DFT results

Al2GaB3N3As3 (P-62m, No. 189); MACE-MPA-0+D3(BJ) (machine-learned potential) (remark: doubtful: it relaxed to a cell whose proportions differ from the given one's by over 8%); formation energy per atom -0.12 eV/atom
SnSi2Ge3 (P3m1, No. 156); PBE; bulk modulus 62 GPa
rock-salt ZnO (Fm-3m, No. 225), neutral hydrogen interstitial defect, 32-atom cell; PBEsol; computed widest band gap in the vicinity of the Fermi level 0.572 eV; computed energy gap between occupied and unoccupied states 0.000 eV [experimental value: undoped ZnO (hexagonal): band gap 3.3 eV (4 K, direct)]
Si (Ia-3), (001) surface, 6.7 Å film, hydrogen-capped; optB86b-vdW; computed lowest direct bandgap 1.156 eV [experimental value: bulk Si (BC8, Ia-3): band gap 0.03 eV (direct)]
Si3C2Ge (I-4m2, No. 119); PET-MAD-S 1.6 (machine-learned potential) (remark: without LO-TO splitting); maximum zone-center phonon frequency (no LO-TO splitting) 768 cm⁻¹
Nb2CN (P3m1, No. 156), tantalum atom occupying a niobium lattice site (site 1 of 6), 16.7% Ta; PBE; DOS within ~0.4 eV of E_F 0.398 states/eV per atom
Nb2O5 (P21/m), sheet, 2 layers; PBE+D3(BJ); IP 9.27 eV [experimental value: Nb2O5 (phase not stated): ionisation energy 7.79 eV]
BiSbSe2Te, iodine atom occupying a selenium lattice site (next to 1 Bi and 2 Sb) in a sheet, 1 in 8; LDA (remark: doubtful); E_vac − E_F 4.82 eV
TaMo2N3 (Pmm2, No. 25), neutral nitrogen vacancy (site 3 of 4), 24-atom cell; PBE; average outward movement of the atoms coordinating the defect site -0.017 angstrom; largest host-atom relaxation distance 0.090 angstrom
TiSnS3Se (P3m1, No. 156); PBE+D3(BJ); lattice parameter a 3.555 angstrom; lattice parameter c 11.63 angstrom
In2AlSb3 (P3m1, No. 156), (11-20) slab, 9.1 Å film; LAK; IP 4.85 eV
Ti4Si3Ge (P2/m, No. 10); PET-OMat-S (machine-learned potential); formation energy per atom -0.52 eV/atom
GaN (R-3m, No. 166), neutral lithium interstitial defect, 28-atom cell; PBEsol; largest host-atom relaxation distance 0.245 angstrom
rock-salt LaTe, (110) slab, 13.6 Å film; r2SCAN; surface energy γ 0.74 J/m²
cubic CdS (F-43m, No. 216), (110) slab, 10.3 Å film; PBEsol; surface energy γ 0.44 J/m²
Al3SbAs2 (Cmc21, No. 36); PBEsol; mean clamped-ion dielectric constant 10.50
Y4BiSbS3 (P-6m2, No. 187); PBEsol; mixing enthalpy with respect to P-6m2 Y4Sb2S3 and P-6m2 Y4Bi2S3 0.918 meV per atom
Nb2S3Se (P3m1, No. 156), neutral sulfur on the selenium site (site 1 of 2), 36-atom cell, from the pure elements; PBE+D3(BJ); energy of formation -0.50 eV
CuO (P42/mmc, No. 131), (101) slab, 7.7 Å film; WC; computed electronic band gap 0.00 eV
Sb4Se3Te3 (Pmn21), sheet, 2 layers; PBE+D3(BJ); IP 4.48 eV
AlAs, (110) slab, 12.0 Å film; HSE06; computed lowest direct bandgap 2.284 eV [experimental value: bulk AlAs (F-43m): smallest direct gap 3.0 eV (300 K)]
cubic CsPbBr3 (Pm-3m); PBE; computed electronic band gap 1.68 eV
Zr3Ge3N8 (R-3m, No. 166); PBE (remark: doubtful: it includes the strain energy of another functional's geometry); formation energy per atom -0.54 eV/atom
vacancy-ordered double perovskite Cs2PbCl6; PBE; lattice parameter a 10.84 angstrom; calculated density 3.573 g/cc; mean nearest-neighbour (NN) spacing 2.858 angstrom; shortest interatomic distance 2.579 angstrom [experimental value: a = 10.44 Å (K2PtCl6 type (J1_1))]